{"compound": "Al₅Au₇", "space_group": "C2/m, #12", "method": "r2SCAN", "Fermi-level density of states g(E_F) in the presence of SOC [per eV per atom]": 0.27}
{"compound": "NbScBiO₆", "space_group": "P4₂nm, #102", "method": "r2SCAN", "Fermi-level density of states g(E_F) in the presence of SOC [per eV per atom]": 0.18}